Simulation summary

InGaZnO$_4$ (indium gallium zinc oxide) [P2/m], F$_{i}$–Si$_{Ga}$ pair, Ga and Zn ordered in rows, charge +1, spin 1/2, about C1 symmetry, nucleus: Zn with 5 O at 1.95 to 2.17 Å, 2.0 Å from the atom with the most spin by r2SCAN on HSE06 geometries (remark: a lower, rearranged state exists) → ⁶⁷Zn quadrupolar coupling constant C$_Q$ -22.6 MHz, Voronoi spin population of the atom 0.002 electrons